formula  space group  functional  remark  result
Fr2GeS4  C2/m  r²SCAN+rVV10  -  smallest sulfur–sulfur separation d_min 2.08 Å; shortest Ge–S distance 2.14 Å; shortest Fr–S distance 3.57 Å
intermetallic BaPd4In4  No. 87  r2SCAN  -  product of resistivity and electron mean free path along the least favourable axis 25.9 ×10⁻¹⁶ Ω m²
ordered Ba0.5Sr0.5RhIn2  No. 38  r2SCAN  -  ΔH_f -0.59 eV atom⁻¹
hafnium oxide Hf3O  No. 167  r2SCAN  -  shortest Hf–O distance 2.24 Å
DyN7Si4Sr  No. 186  HSE06  4f levels left out  calculated band gap 4.16 eV
lithium plutonium oxide LiPuO2  No. 14  r²SCAN+U  -  plutonium 6d occupation number per atom 1.3; occupied Pu 6d band center relative to the valence band maximum -4.48 eV; plutonium 5f occupation number per atom 5.2; occupied Pu 5f band center relative to the valence band maximum -0.62 eV; oxygen 2p occupation number per atom 4.9; occupied O 2p band center relative to the valence band maximum -4.01 eV
yttrium palladium germanide Y2Pd2Ge  No. 15  r2SCAN  -  bare Drude plasma energy 1.90 eV; lowest of the three principal unscreened plasma energies 1.67 eV; lowest plasmon energy 13.43 eV; localized surface plasmon resonance quality factor −ε_1/ε_2 at 633 nm 0.01; solar absorptance α_s (opaque) 46 %; visible transmittance T_vis at a film thickness of 10 nm 28 %
tungsten nickel phosphide WNi4P16  No. 15  r2SCAN  -  calculated E_g^SOC 0.00 eV
potassium americium niobium oxide K4AmNb5O15  No. 12  r2SCAN  -  DOS at E_F with SOC 0.26 per eV per atom
silver indium selenide AgIn2Se4  No. 111  r²SCAN+rVV10  -  mean Ag Bader volume 23.1 Å^3; mean In Bader volume 20.6 Å^3; mean Se Bader volume 32.8 Å^3
Ca2Pt3Zn  R-3m  r2SCAN  -  electric field gradient V_zz at Ca -0.18 ×10²¹ V/m²; asymmetry parameter η of the Ca EFG tensor 0.00; magnitude of the Ca quadrupole coupling constant 0.181 MHz; frequency of the uppermost Ca NQR line 0.039 MHz; electric field gradient V_zz at Zn -7.41 ×10²¹ V/m²; asymmetry parameter η of the Zn EFG tensor 0.00
eta-AuSn4  No. 68  r2SCAN  -  ε_2^inter(0.5 eV) 99; ε_2^inter(0.75 eV) 78; ε_2^inter(1 eV) 78; ε_2^inter(1.25 eV) 59; ε_2^inter(1.5 eV) 53; ε_2^inter(2 eV) 37
intermetallic AgGa2Al9  No. 123  r2SCAN  -  silver 4d occupation number per atom 9.7; silver 4d band centre (filled states only, Fermi level at zero) -5.87 eV; gallium 4s occupation number per atom 1.2; gallium 4s band centre (filled states only, Fermi level at zero) -5.66 eV; gallium 4p occupation number per atom 2.1; gallium 4p band centre (filled states only, Fermi level at zero) -4.39 eV
CoCr2SSe3  No. 8  r2SCAN  -  B/G 1.56; longitudinal sound velocity v_L 4.75 km/s; sound velocity v_T (shear mode) 2.79 km/s; average speed of sound 3.10 km/s; Debye temperature (Θ_D) 350 K; theoretical minimum κ_L 0.83 W/mK
CaO14P4Sn3  No. 14  r2SCAN  -  tin 5s occupation number per atom 1.6; occupied Sn 5s band center relative to the valence band maximum -4.32 eV; tin 5p occupation number per atom 1.1; occupied Sn 5p band center relative to the valence band maximum -4.39 eV; phosphorus 3p occupation number per atom 1.1; occupied P 3p band center relative to the valence band maximum -6.60 eV
Y4GaSbTe2  P2/m  r²SCAN+rVV10  -  product of resistivity and electron mean free path along the least favourable axis 64.0 ×10⁻¹⁶ Ω m²
Bi2IO4Yb  No. 123  r2SCAN  -  mean Yb Bader volume 12.2 Å^3; mean Bi Bader volume 20.3 Å^3; mean O Bader volume 13.3 Å^3; mean I Bader volume 39.8 Å^3
NaLaTe2O8  I-4  r2SCAN  -  conduction-band effective mass 0.54 mₑ
SrNbVO6  P3  r2SCAN  -  magnitude of the Nb quadrupole coupling constant 60.9 MHz; frequency of the uppermost Nb NQR line 10.2 MHz; electric field gradient V_zz at V 2.14 ×10²¹ V/m²; asymmetry parameter η of the V EFG tensor 0.00; magnitude of the V quadrupole coupling constant 2.69 MHz; frequency of the uppermost V NQR line 0.576 MHz
Ga3SiCN3  Pm  r2SCAN  -  hole eff. mass (b direction) 0.39 mₑ; hole effective mass along the a axis 2.0 mₑ; effective mass of holes in the c direction 2.2 mₑ
Mg2Cu6Al5  Pm-3  r2SCAN  -  R at λ = 450 nm 69 %; R at λ = 550 nm 64 %; R at λ = 633 nm 59 %; R at λ = 650 nm 59 %
samarium nickel tin oxide Sm2NiSnO6  No. 14  r²SCAN+U  -  ΔH_f -2.79 eV atom⁻¹
intermetallic TiRuRhIn  No. 216  HSE06  -  calculated E_g^SOC 0.00 eV
indium protactinium vanadium oxide InPaV2O8  No. 82  r2SCAN  -  valence band effective density of states N_v at room temperature 4.5e+19 per cm³; VB1–VB2 splitting in the spin channel of the VBM 0.57 eV; energy spacing ΔE between the α- and β-spin valence-band tops 2.56 eV
calcium magnesium titanium oxide CaMgTi2O6  No. 15  r2SCAN  -  electric field gradient V_zz at Ca 3.82 ×10²¹ V/m²; asymmetry parameter η of the Ca EFG tensor 0.40; magnitude of the Ca quadrupole coupling constant 3.77 MHz; frequency of the uppermost Ca NQR line 0.795 MHz; electric field gradient V_zz at Mg -2.36 ×10²¹ V/m²; asymmetry parameter η of the Mg EFG tensor 0.05
C3H2F3N3S  No. 14  r²SCAN+rVV10  -  sulfur 3p occupation number per atom 3.8; occupied S 3p band center relative to the valence band maximum -3.91 eV; fluorine 2p occupation number per atom 5.1; occupied F 2p band center relative to the valence band maximum -6.38 eV
Cl3FFeTl2  No. 71  r²SCAN+U+rVV10  -  ΔE_hull 0.0 meV atom⁻¹; density 5.90 g/cm^3; formation energy per atom including spin-orbit coupling -1.430 eV atom⁻¹
F8H2PbPt  No. 12  r²SCAN+rVV10  -  energy separation between the two highest valence bands 0.25 eV
Pd2Zn6Al  C2/m  r2SCAN  -  bulk modulus K 107 GPa
LiRh(SO4)2  C2/m  r2SCAN  -  hole eff. mass (b direction) 1.6 mₑ; hole effective mass along the a axis 32 mₑ
Ca2HfTaP4  P2/m  r2SCAN  -  DOS at E_F with SOC 0.28 per eV per atom; atomization energy per atom with SOC 5.15 eV atom⁻¹
O8ScSe2V  No. 14  r2SCAN  -  ΔH_f -1.95 eV atom⁻¹